Relaxed structures from a DFT study of O on P's site next to Si on In's site in InP (F-43m)

They can include metastable forms, forms that only their symmetry keeps from distorting, and reference structures, such as a clean host or a free molecule. Many lattices were held, and may come from another functional. Learned potentials proposed many of the starting structures, and made any amorphous part.

A supercell with the defect (31 In, 1 O, 31 P and 1 Si atoms, charge +2), relaxed in r2SCAN:
64
Lattice="0 0 11.8134 0 11.8135 0 -11.8135 0 0" pbc="T T T"
In -0.044 5.898 0.01
In -8.76 8.787 0.012
In -5.896 11.787 0.012
Si -5.821 5.721 0.185
O -6.55 4.695 1.211
P -4.432 1.505 1.425
P -4.522 7.245 1.355
P -10.364 7.403 1.447
P -10.373 1.437 1.514
P -1.496 4.43 1.477
P -7.377 10.333 1.479
P -1.536 10.313 1.471
In -5.831 3.177 2.729
In -0.053 2.958 2.949
In -2.944 5.94 2.943
In -5.908 8.825 2.893
In -8.818 0.012 2.969
In -2.986 0.022 2.952
In -0.015 8.914 2.966
In -9.128 6.166 3.222
P -7.328 1.623 4.283
P -1.492 1.471 4.437
P -4.432 4.481 4.401
P -1.466 7.404 4.435
P -4.45 10.317 4.397
P -10.305 10.351 4.44
P -10.373 4.391 4.47
P -7.349 7.397 4.457
In -11.812 0.002 5.905
In -5.907 0.055 5.851
In -8.818 2.936 5.895
In -2.986 2.955 5.886
In -5.896 5.895 5.931
In -2.957 8.886 5.904
In -0.028 5.924 5.972
In -8.852 8.886 5.953
P -10.306 1.467 7.371
P -4.45 1.51 7.403
P -7.376 4.427 7.386
P -1.536 4.436 7.407
P -10.275 7.359 7.439
P -4.424 7.384 7.379
P -7.32 10.31 7.411
P -1.463 10.335 7.386
In -2.957 0.003 8.834
In -0.015 2.942 8.807
In -8.852 11.767 8.835
In -5.908 3.014 8.895
In -8.761 5.894 8.931
In -2.987 5.944 8.902
In -5.869 8.773 8.945
In -11.786 8.867 8.853
P -7.348 1.45 10.324
P -1.466 1.472 10.316
P -10.364 4.461 10.318
P -1.456 7.392 10.329
P -4.425 10.34 10.335
P -10.274 10.281 10.361
P -4.521 4.552 10.475
P -7.163 7.12 10.599
In -9.127 2.686 11.554
In -2.944 2.964 11.78
In -2.987 8.818 11.777
In -0.028 11.748 11.795

A supercell with the defect (31 In, 1 O, 31 P and 1 Si atoms, charge +2), relaxed in HSE06:
64
Lattice="0 0 11.8134 0 11.8135 0 -11.8135 0 0" pbc="T T T"
In -0.043 5.895 0.012
In -8.761 8.787 0.016
In -5.897 11.785 0.012
Si -5.807 5.724 0.183
O -6.51 4.694 1.213
P -4.429 1.502 1.421
P -4.516 7.249 1.356
P -10.37 7.406 1.448
P -10.379 1.432 1.512
P -1.497 4.43 1.477
P -7.376 10.333 1.481
P -1.539 10.314 1.471
In -5.814 3.178 2.729
In -0.053 2.958 2.948
In -2.942 5.941 2.944
In -5.909 8.825 2.895
In -8.817 0.014 2.969
In -2.986 0.021 2.952
In -0.019 8.917 2.966
In -9.151 6.187 3.244
P -7.326 1.627 4.28
P -1.493 1.471 4.436
P -4.429 4.485 4.405
P -1.466 7.406 4.436
P -4.451 10.318 4.397
P -10.306 10.352 4.439
P -10.379 4.395 4.474
P -7.351 7.4 4.462
In -5.909 0.058 5.849
In 0.001 0.001 5.905
In -8.818 2.938 5.892
In -2.986 2.955 5.886
In -5.898 5.895 5.935
In -2.958 8.887 5.904
In -0.032 5.926 5.977
In -8.852 8.891 5.956
P -10.306 1.468 7.368
P -4.45 1.509 7.402
P -7.377 4.426 7.388
P -1.539 4.436 7.407
P -10.274 7.36 7.44
P -4.424 7.385 7.38
P -7.317 10.311 7.41
P -1.462 10.333 7.387
In -2.958 0.001 8.834
In -0.019 2.941 8.803
In -8.853 11.764 8.83
In -5.908 3.012 8.895
In -8.761 5.891 8.933
In -2.985 5.945 8.901
In -5.868 8.774 8.945
In -11.784 8.865 8.856
P -7.35 1.444 10.32
P -1.466 1.47 10.314
P -10.37 4.458 10.313
P -1.456 7.39 10.33
P -4.424 10.339 10.335
P -10.273 10.28 10.361
P -4.516 4.551 10.471
P -7.164 7.122 10.598
In -9.151 2.661 11.531
In -2.942 2.963 11.778
In -2.985 8.819 11.776
In -0.032 11.743 11.795

A supercell with the defect (31 In, 1 O, 31 P and 1 Si atoms, charge +2), relaxed in PBEsol:
64
Lattice="0 0 11.8134 0 11.8135 0 -11.8135 0 0" pbc="T T T"
In -0.045 5.897 0.01
In -8.757 8.787 0.01
In -5.896 11.786 0.013
Si -5.811 5.717 0.189
O -6.539 4.684 1.223
P -4.426 1.502 1.422
P -4.516 7.253 1.359
P -10.37 7.41 1.443
P -10.382 1.429 1.516
P -1.499 4.431 1.475
P -7.378 10.334 1.48
P -1.538 10.314 1.471
In -5.818 3.176 2.731
In -0.056 2.959 2.948
In -2.942 5.943 2.943
In -5.911 8.825 2.895
In -8.817 0.014 2.97
In -2.985 0.02 2.953
In -0.014 8.917 2.965
In -9.147 6.182 3.239
P -7.325 1.624 4.282
P -1.493 1.47 4.437
P -4.426 4.484 4.406
P -1.464 7.406 4.435
P -4.451 10.318 4.397
P -10.305 10.352 4.44
P -10.381 4.391 4.478
P -7.349 7.402 4.465
In 0.001 0.002 5.905
In -5.909 0.056 5.851
In -8.817 2.935 5.893
In -2.985 2.954 5.888
In -5.897 5.894 5.934
In -2.956 8.887 5.899
In -0.03 5.926 5.974
In -8.854 8.89 5.957
P -10.305 1.466 7.369
P -4.451 1.509 7.403
P -7.377 4.426 7.386
P -1.537 4.437 7.407
P -10.275 7.359 7.44
P -4.422 7.386 7.377
P -7.317 10.31 7.412
P -1.464 10.335 7.384
In -2.957 0.004 8.832
In -0.015 2.94 8.804
In -8.853 11.765 8.833
In -5.91 3.011 8.895
In -8.757 5.896 8.933
In -2.986 5.945 8.901
In -5.866 8.773 8.947
In -11.785 8.868 8.852
P -7.349 1.443 10.32
P -1.466 1.47 10.313
P -10.37 4.463 10.31
P -1.456 7.393 10.327
P -4.423 10.342 10.335
P -10.275 10.28 10.361
P -4.515 4.547 10.467
P -7.157 7.123 10.597
In -9.147 2.669 11.539
In -2.942 2.963 11.777
In -2.986 8.819 11.776
In -0.031 11.746 11.794

A supercell with the defect (31 In, 1 O, 31 P and 1 Si atoms, charge +2), relaxed in RPBE:
64
Lattice="0 0 11.8134 0 11.8135 0 -11.8135 0 0" pbc="T T T"
In -0.042 5.898 0.009
In -8.758 8.792 0.003
In -5.892 11.784 0.021
Si -5.865 5.723 0.182
O -6.663 4.706 1.199
P -4.539 7.23 1.346
P -4.435 1.51 1.431
P -10.357 7.401 1.437
P -10.36 1.447 1.517
P -1.496 4.43 1.476
P -7.377 10.331 1.484
P -1.536 10.312 1.47
In -5.858 3.169 2.738
In -0.05 2.958 2.949
In -2.948 5.941 2.938
In -5.905 8.817 2.891
In -8.821 0.008 2.974
In -2.986 0.021 2.955
In -0.008 8.908 2.961
In -9.083 6.131 3.176
P -7.331 1.616 4.29
P -1.489 1.47 4.437
P -4.435 4.475 4.396
P -1.465 7.4 4.43
P -10.306 10.347 4.441
P -4.452 10.314 4.396
P -10.36 4.389 4.46
P -7.339 7.387 4.457
In -11.812 0.001 5.906
In -5.907 0.053 5.853
In -8.82 2.933 5.899
In -2.985 2.953 5.885
In -5.891 5.886 5.936
In -8.846 8.881 5.945
In -2.954 8.885 5.899
In -0.021 5.92 5.963
P -10.306 1.466 7.374
P -4.452 1.511 7.405
P -7.376 4.423 7.389
P -1.535 4.437 7.408
P -10.273 7.359 7.434
P -4.422 7.384 7.378
P -7.317 10.309 7.412
P -1.464 10.334 7.386
In -2.954 0.009 8.835
In -0.007 2.946 8.813
In -8.847 11.775 8.84
In -5.905 3.015 8.903
In -8.757 5.903 8.927
In -2.99 5.943 8.908
In -5.869 8.775 8.945
In -11.781 8.87 8.85
P -7.339 1.45 10.334
P -1.465 1.477 10.32
P -10.356 4.47 10.32
P -1.453 7.393 10.327
P -4.422 10.343 10.335
P -10.273 10.286 10.362
P -4.539 4.56 10.489
P -7.161 7.126 10.593
In -9.081 2.732 11.591
In -2.949 2.969 11.779
In -2.991 8.812 11.777
In -0.021 11.757 11.8
